First-principles data

transition-state theory on optB88-vdW//r²SCAN+rVV10 run on bare Ru(0001) surface, reaction TiCl4 → TiCl3* + Cl* at a full inhibitor layer of (dimethylamino)trimethylsilane (bound by SiMe3(NMe2) → SiC5H14N* + ½ H2; 1.9 per nm²), less one molecule per cell,, 1.57 nm² supercell, gas pressure 10 Pa (remark: not checked against measurements; an unconfirmed saddle; the product can fall back, so it assumes a further step that takes 1 s; with estimated vibrations) finished: log10 of the net rate per site in s⁻¹ at 150 °C, for this reaction in the absence of competing ones = -3.9, log10 of the net rate per site in s⁻¹ at 250 °C, for this reaction in the absence of competing ones = -3.0, log10 of the net rate per site in s⁻¹ at 350 °C, for this reaction in the absence of competing ones = -2.3
DFT (r2SCAN) run on Ni5Al3 (space group Cmmm, #65), vacancy on the Al sublattice, axes labelled so that a is shorter than b (remark: not checked against measurements; a lower path may exist) finished: activation volume for migration along the a axis = 2.9 Å^3, attempt frequency for hops along the a axis (Vineyard theory) = 61 THz, imaginary mode frequency at the transition state (absolute value), hop along a = 3.4 THz
r²SCAN-D4//ωB97X-D3(BJ) run on electron ionization of gaseous Hf(SH)3 with neutral loss of Hf(SH)2 to leave SH⁺ and 2 free electrons (remark: not checked against measurements) finished: 0 K thermochemical threshold energy = 14.50 eV
ωB97M-V//PBE0-D3(BJ) run on gas-phase reaction HfCl3(OtBu) → HfCl3(OH) + Me2C=CH2 (remark: not checked against measurements) finished: HTS − H_reactants at 298 K, single step = 205.9 kJ mol⁻¹, single-step Gibbs free energy barrier at 298 K and 1 bar = 201 kJ mol⁻¹, single-step Gibbs free energy barrier at 500 K and 1 bar = 198 kJ mol⁻¹, single-step Gibbs free energy barrier at 700 K and 1 bar = 195 kJ mol⁻¹
one-shot HSE06 on r²SCAN+rVV10 orbitals and geometries run on free-standing (001) slab of polar orthorhombic (Pca21) Hf0.5Zr0.5O2 with 6 cation layers, polar axis c, Hf and Zr in alternate planes, 1×2 cell, with 2 × (OH⁻ added on the positive face and H⁺ added on the negative face), doped with 2 Gd for Hf and 1 O vacancy per 53 Å² cell, dopants in the middle layers (remark: not checked against measurements; the doped film is only metastable; sensitive to the arrangement of H; the k-mesh can miss a band edge; 4f levels left out) finished: ionization potential (IP) on the positive-polarization side = 7.59 eV, ionization potential (IP) of the negative polar face = 6.43 eV, χ (P⁺ surface) = 2.46 eV, Eea (negatively polarised face) = 1.30 eV, computed E_gap (counting any surface states) = 5.14 eV
ωB97M-V//ωB97X-D3(BJ) run on the gas-phase dissociation VO(OiPr)3⁺ → VO(OiPr)2⁺ + OiPr (remark: not checked against measurements) finished: dissociation energy at 0 K = 2.46 eV
ωB97M-V//ωB97X-D3(BJ) run on gaseous GeOI2, name: diiodooxogermanium (remark: not checked against measurements; probably a little low, as the bonds to iodine come out too short) finished: EA (vertical) = 1.53 eV, anion vertical detachment energy = 3.59 eV
optB88-vdW//r²SCAN+rVV10 run on amorphous Al2O3 with 7.2 OH/nm², reaction O-H* + HfCp2Cl2 → O-Hf(C5H5)Cl2* + CpH (HfCp2Cl2 = dichlorobis(cyclopentadienyl)hafnium), in-plane cell area 1.11 nm² (remark: r2SCAN+rVV10 missed its lab check on barriers; one patch of a glass that a learned potential made; the slab has a lower form) finished: activation barrier from the adsorbed state = 0.82 eV, saddle-point energy relative to the isolated reactants = -0.67 eV
r²SCAN-D4/SMD//B3LYP-D4 run on NH3-assisted Si(OH)3-NH2 + H2O reaction (aqueous Si–N cleavage, silicon nitride cluster model), 3 additional explicit H₂O, etchant at 1 mol L⁻¹, associative reaction path (remark: this method missed its lab check; ωB97M-V's Si-N barriers are far below those from measured etch rates) finished: ΔG‡ at 25 °C (maximum rise in G from the reactants or any prior minimum) = 34.6 kJ mol⁻¹, base-10 logarithm of the per-bond Eyring rate in s⁻¹ at 25 °C and an etchant concentration of 1 mol L⁻¹ = 6.7
PBEsol ΔSCF on r²SCAN+rVV10 geometries run on amorphous InGaZnO4 with 6.9 OH per nm², Al atom (bonded to O and 2 C, and to O of the surface) of intact adsorbed AlMe2(OiPr), coverage 0.86 per nm² (remark: not checked against measurements; one small patch, and a learned potential made the glass; the surface is metastable, as it has a lower form; a bond of the surface opens) finished: Al 2p3/2 XPS chemical shift with respect to Al bound to O and 2 C in gas-phase dimethylaluminium isopropoxide = -1.80 eV
hybrid DFT (HSE06) run on nitrogen substituting for oxygen in amorphous indium gallium oxide with In:Ga = 3:1, at an O position whose bonds measured 1.93 and 1.93 Å to Ga and 2.13 Å to In before the defect was introduced (remark: a learned potential made the glass; not checked against measurements, and a related check on crystals missed; the RPA puts such levels lower in energy; one site in one model) finished: (+1/−1) transition level below the conduction band = 0.36 eV
r²SCAN+rVV10 on rescaled PBEsol geometries run on Cu (space group Fm-3m), adsorbed atomic N on the (111) surface, unreconstructed, with the B step (close-packed, with a triangular microfacet), on the vicinal (332) surface with terraces 11.7 Å wide, one N per 7.6 Å of step (remark: not checked against measurements) finished: energy gain on moving from the preferred terrace site to the preferred step site (positive if more stable at the step) = 0.31 eV, step energy change Δβ per unit length (N moved from terrace to step) = -41 meV/Å, base-10 logarithm of the occupation of the most favourable step site relative to the most favourable terrace site (dilute Boltzmann approximation, 25 °C) = 5.2, base-10 logarithm of the occupation of the most favourable step site relative to the most favourable terrace site (dilute Boltzmann approximation, 200 °C) = 3.3, base-10 logarithm of the occupation of the most favourable step site relative to the most favourable terrace site (dilute Boltzmann approximation, 400 °C) = 2.3